Q: What does DFT (r2SCAN) give for the (0001) surface plane of TlHf₂C [P6₃/mmc] (Hf termination above C and, on the other side, Tl termination above Hf)?
A: The average surface energy is 1.80 J/m^2 and the mean tensile surface stress averaged over in-plane directions is 3.0 N/m.

Q: What does r2SCAN with HSE06 band edges give for an oxygen vacancy (VO) in ZnLaPO [P4/nmm] (remark: further charges may be stable)?
A: The PL FWHM (300 K, hole capture, initial charge +1) is 0.40 eV.

Task: estimate the DFT (r2SCAN) result for the (010) surface plane of Cu₂AgPS₄ [Pmn2₁] (2 S termination above 2 Cu, from the bulk band edges).
Answer: electron affinity 3.76 eV

Task: estimate the hybrid DFT (HSE06) result for the (101) surface plane of chalcopyrite magnesium silicon phosphide [I4̄2d] (half a layer of P termination above Mg, from the bulk band edges).
Answer: electron affinity 3.33 eV

Task: estimate the DFT (r2SCAN) result for the (101) surface plane of Al₂Ru [I4/mmm] (Al termination above Ru).
Answer: work function φ 4.35 eV

Task: estimate the hybrid DFT (HSE06) result for a nitrogen-on-selenium substitution (NSe) in cubic zinc selenide.
Answer: (0/-) CTL above the VBM 0.11 eV and (0/-) CTL below the CBM 2.31 eV
As measured, ZnSe (F-43m) has a defect level above the valence band of 0.114 eV (for N, acceptor, LPE and OMCVD-grown, photoluminescence) and a defect level above the valence band of 0.09 eV (for N, acceptor, approximate).

Q: What does hybrid DFT (HSE06) give for the (111) surface plane of ordered Ba₀.₂₅Sr₀.₇₅S [P4/mmm] (BaS termination above SrS, from the bulk band edges)?
A: The ionization energy is 5.00 eV.

Q: What does r2SCAN+rVV10 give for DySI [Pmmn] (remark: 4f levels left out)?
A: The theoretical band gap energy E_g of the free-standing monolayer is 3.15 eV.